| crystal | space group | expt. | method | result |
|---|---|---|---|---|
| NaMnGe2Cl8 | P-1 | - | r2SCAN+U+rVV10 shifted to the HSE06 gap | refractive index at 589 nm for light polarized at 32° to b 1.26; principal refractive index at 589 nm (37° from a) 1.78; refractive index at 589 nm at 18° to the c axis 1.96 |
| C9H7N3 | P-1 | - | r2SCAN+rVV10 shifted to the HSE06 gap | principal refractive index at 589 nm (31° from a) 1.53; refractive index at 589 nm at 52° to the c axis 1.94; refractive index at 589 nm for light polarized at 30° to b 2.80 |
| barium indium molybdenum oxide Ba2InMoO6 | I4/mmm | - | r2SCAN+U shifted to the HSE06 gap | no(589 nm) 2.22; c-axis refractive index at 589 nm 2.31 |
| TbH2I | R-3m | - | r2SCAN+rVV10 shifted to the HSE06 gap | no(589 nm) 2.67; c-axis refractive index at 589 nm 2.48 |
| rubidium thallium cerium sulfide RbTl3Ce2S6 | C2/m | - | r2SCAN+rVV10 shifted to the HSE06 gap | principal refractive index at 589 nm (23° from a) 2.98; refractive index at 589 nm for light polarized along b 2.83; refractive index at 589 nm at 35° to the c axis 2.86 |
| PbMn2SnO6 | R3 | - | r2SCAN+U shifted to the HSE06 gap | no(589 nm) 3.36; c-axis refractive index at 589 nm 3.17 |
| RbAgH2 | I-42d | - | r2SCAN shifted to the HSE06 gap | no(589 nm) 2.18; c-axis refractive index at 589 nm 2.17 |
| lammerite (Cu3(AsO4)2) | - | refractive index 1.9 (lammerite, at 589 nm) | r2SCAN shifted to the HSE06 gap | principal refractive index at 589 nm (25° from a) 1.97; refractive index at 589 nm for light polarized along b 1.98; refractive index at 589 nm at 47° to the c axis 2.03 |
| promethium thulium sulfide Pm3TmS6 | R-3 | - | r2SCAN+rVV10 shifted to the HSE06 gap | no(589 nm) 2.48; c-axis refractive index at 589 nm 2.44 |
| Sb2O5 | Cmmm | Sb2O5 (phase not stated): refractive index 2 (mean index) | r2SCAN shifted to the HSE06 gap | refractive index na at 589 nm 2.04; refractive index at 589 nm for light polarized along b 2.06; c-axis refractive index at 589 nm 1.99 |
| HgCr2(P2O7)2 | P-1 | - | r2SCAN+U shifted to the HSE06 gap | principal refractive index at 589 nm (20° from a) 1.77; refractive index at 589 nm at 30° to the c axis 1.79; refractive index at 589 nm for light polarized at 26° to b 1.82 |
| rubidium lithium arsenide Rb2LiAs | Cmcm | - | r2SCAN+rVV10 shifted to the HSE06 gap | refractive index na at 589 nm 2.86; refractive index at 589 nm for light polarized along b 2.92; c-axis refractive index at 589 nm 2.91 |